Simulation summary

Crystal  Space group  Method  Result
HgO$_{2}$Rb$_{2}$  I4/mmm  HSE06  calculated least direct gap 3.65 eV; calculated band gap with spin-orbit coupling 3.45 eV
CoHfN$_{3}$Y  R3m  r2SCANh  calculated least direct gap 1.54 eV; density 8.08 g/cm³